Computed values

At the DFT-r2SCAN level, an I<sub>Br</sub> center (site 2 of 3) in a sheet of AlAuClBr<sub>3</sub> (1 in 18) (remark: doubtful) shows an ionization potential of 6.97 eV.
At the DFT (LDA) level, Ca<sub>4</sub>GeSe<sub>5</sub> (I4, no. 79) shows a theoretical band gap of 2.03 eV.
According to DFT-HSE06, a V<sub>Au</sub>[0] center (next to 6 Au, 4 Ni and 4 Zn) in Zn<sub>3</sub>Au<sub>4</sub>Ni (P4/mmm, no. 123) (32-atom cell) has a density of states within about 0.4 eV of the Fermi level of 0.291 states/eV per atom.
According to DFT-r2SCAN, a PdV(110) slab (P4/mmm, no. 123) (3.8 Å film) has a work function of 4.39 eV.